According to B3LYP-D4/C-PCM with 12 explicit outer waters, [Rh(NH3)6]³⁺ dissolved in water (octahedral, S = 0) has a mean bond length from Rh to ammonia of 2.087 Å, a number of hydrogen bonds donated to the outer waters of 11 and a number of hydrogen bonds accepted from the outer waters of 0.00.